Computed values

At the r2SCAN+U level, RhNiCa2O6 [No. 12] shows an avg. Bader vol. (Ca) of 11.5 Å3, an avg. Bader vol. (Ni) of 8.1 Å3, an avg. Bader vol. (Rh) of 9.5 Å3 and an avg. Bader vol. (O) of 12.0 Å3. At the r2SCAN level, CaCo5Ge3 [Cmcm] shows an avg. Bader vol. (Ca) of 13.5 Å3, an avg. Bader vol. (Co) of 13.1 Å3 and an avg. Bader vol. (Ge) of 17.8 Å3. According to r2SCAN+rVV10, AgCuSr2Sb2 [No. 187] has an avg. Bader vol. (Sr) of 19.9 Å3, an avg. Bader vol. (Cu) of 20.9 Å3, an avg. Bader vol. (Ag) of 25.1 Å3 and an avg. Bader vol. (Sb) of 38.0 Å3. According to r2SCAN+rVV10, TiSc3Rb3S8 [No. 166] has an avg. Bader vol. (Rb) of 26.4 Å3, an avg. Bader vol. (Sc) of 10.1 Å3, an avg. Bader vol. (Ti) of 9.1 Å3 and an avg. Bader vol. (S) of 30.0 Å3. At the r2SCAN level, Ru2Mn5Cr [No. 5] shows an avg. Bader vol. (Cr) of 12.0 Å3, an avg. Bader vol. (Mn) of 12.1 Å3 and an avg. Bader vol. (Ru) of 18.6 Å3. At the r2SCAN+rVV10 level, TlNaCl4 [No. 88] shows an avg. Bader vol. (Na) of 9.7 Å3, an avg. Bader vol. (Tl) of 19.7 Å3 and an avg. Bader vol. (Cl) of 31.2 Å3. According to r2SCAN, BaHfOS2 [P4/mmm] has an avg. Bader vol. (Ba) of 25.2 Å3, an avg. Bader vol. (Hf) of 11.4 Å3, an avg. Bader vol. (O) of 15.8 Å3 and an avg. Bader vol. (S) of 27.2 Å3. According to r2SCAN, InAuCa [No. 62] has an avg. Bader vol. (Ca) of 14.6 Å3, an avg. Bader vol. (Au) of 32.2 Å3 and an avg. Bader vol. (In) of 24.9 Å3. At the r2SCAN+rVV10 level, ZrTa2Se6 [C2/m] shows an avg. Bader vol. (Zr) of 13.1 Å3, an avg. Bader vol. (Ta) of 13.7 Å3 and an avg. Bader vol. (Se) of 28.0 Å3. At the r2SCAN level, Zr2Ti3Ni2 [C2/m] shows an avg. Bader vol. (Zr) of 17.5 Å3, an avg. Bader vol. (Ti) of 14.1 Å3 and an avg. Bader vol. (Ni) of 20.9 Å3. According to r2SCAN, CaGa2As2 [R-3m] has an avg. Bader vol. (Ca) of 14.1 Å3, an avg. Bader vol. (Ga) of 18.7 Å3 and an avg. Bader vol. (As) of 31.5 Å3. According to r2SCAN+rVV10, Sr2Pd2Bi [Immm] has an avg. Bader vol. (Sr) of 19.6 Å3, an avg. Bader vol. (Pd) of 26.9 Å3 and an avg. Bader vol. (Bi) of 35.7 Å3. At the r2SCAN+rVV10 level, Bi3Mg [No. 44] shows an avg. Bader vol. (Mg) of 8.2 Å3 and an avg. Bader vol. (Bi) of 37.3 Å3. At the r2SCAN+U+rVV10 level, MnKBr4 [No. 2] shows an avg. Bader vol. (K) of 22.3 Å3, an avg. Bader vol. (Mn) of 10.8 Å3 and an avg. Bader vol. (Br) of 36.2 Å3. At the r2SCAN level, Ge3Sb4O12 [I-43d] shows an avg. Bader vol. (Ge) of 8.0 Å3, an avg. Bader vol. (Sb) of 19.5 Å3 and an avg. Bader vol. (O) of 15.7 Å3. At the r2SCAN+rVV10 level, C16H12CdN10O6 [No. 2] shows an avg. Bader vol. (Cd) of 14.5 Å3, an avg. Bader vol. (C) of 9.1 Å3, an avg. Bader vol. (O) of 15.5 Å3, an avg. Bader vol. (N) of 14.7 Å3 and an avg. Bader vol. (H) of 5.9 Å3. According to r2SCAN, Pd6DyNaO8 [No. 200] has an avg. Bader vol. (Na) of 7.9 Å3, an avg. Bader vol. (Dy) of 12.4 Å3, an avg. Bader vol. (Pd) of 14.5 Å3 and an avg. Bader vol. (O) of 10.3 Å3. According to r2SCAN, ZnPt3Y4 [No. 44] has an avg. Bader vol. (Y) of 16.1 Å3, an avg. Bader vol. (Pt) of 30.5 Å3 and an avg. Bader vol. (Zn) of 24.9 Å3. At the r2SCAN level, K4As2O5 [Cm] shows an avg. Bader vol. (K) of 20.2 Å3, an avg. Bader vol. (As) of 21.8 Å3 and an avg. Bader vol. (O) of 17.6 Å3. At the r2SCAN level, FeRh5Ga2 [I4/mmm] shows an avg. Bader vol. (Fe) of 10.4 Å3, an avg. Bader vol. (Rh) of 15.5 Å3 and an avg. Bader vol. (Ga) of 10.5 Å3. At the r2SCAN level, NbCoP [Pnma] shows an avg. Bader vol. (Nb) of 12.8 Å3, an avg. Bader vol. (Co) of 10.6 Å3 and an avg. Bader vol. (P) of 14.6 Å3. At the r2SCAN level, PdCu3Zn6 [P21/m] shows an avg. Bader vol. (Pd) of 17.1 Å3, an avg. Bader vol. (Cu) of 12.9 Å3 and an avg. Bader vol. (Zn) of 12.5 Å3. At the r2SCAN level, Y2C2F [No. 15] shows an avg. Bader vol. (Y) of 15.6 Å3, an avg. Bader vol. (C) of 16.7 Å3 and an avg. Bader vol. (F) of 15.2 Å3. At the r2SCAN level, Ag4SiO4 [P42/n] shows an avg. Bader vol. (Ag) of 19.0 Å3, an avg. Bader vol. (Si) of 2.8 Å3 and an avg. Bader vol. (O) of 13.0 Å3. According to r2SCAN, Al2ScSi [No. 139] has an avg. Bader vol. (Sc) of 10.9 Å3, an avg. Bader vol. (Al) of 16.5 Å3 and an avg. Bader vol. (Si) of 22.8 Å3. According to r2SCAN+rVV10, Ba2PdPt3Bi4 [P-4m2] has an avg. Bader vol. (Ba) of 26.6 Å3, an avg. Bader vol. (Pd) of 22.6 Å3, an avg. Bader vol. (Pt) of 26.9 Å3 and an avg. Bader vol. (Bi) of 25.9 Å3. At the r2SCAN level, Ni4YP3 [No. 123] shows an avg. Bader vol. (Y) of 13.6 Å3, an avg. Bader vol. (Ni) of 11.2 Å3 and an avg. Bader vol. (P) of 15.4 Å3. At the r2SCAN+rVV10 level, La6GeSe5 [No. 12] shows an avg. Bader vol. (La) of 23.6 Å3, an avg. Bader vol. (Ge) of 35.6 Å3 and an avg. Bader vol. (Se) of 33.3 Å3. At the r2SCAN+U level, Mn2ZnF6 [No. 136] shows an avg. Bader vol. (Zn) of 8.7 Å3, an avg. Bader vol. (Mn) of 10.1 Å3 and an avg. Bader vol. (F) of 14.1 Å3. According to r2SCAN, Sc3Zr2TaN6 [C2/m] has an avg. Bader vol. (Sc) of 8.8 Å3, an avg. Bader vol. (Zr) of 11.1 Å3, an avg. Bader vol. (Ta) of 11.3 Å3 and an avg. Bader vol. (N) of 12.8 Å3. According to r2SCAN+U+rVV10, VCs2Br5 [No. 107] has an avg. Bader vol. (Cs) of 38.3 Å3, an avg. Bader vol. (V) of 11.5 Å3 and an avg. Bader vol. (Br) of 39.0 Å3. According to r2SCAN, RuFr2F6 [No. 164] has an avg. Bader vol. (Fr) of 37.4 Å3, an avg. Bader vol. (Ru) of 10.4 Å3 and an avg. Bader vol. (F) of 15.5 Å3.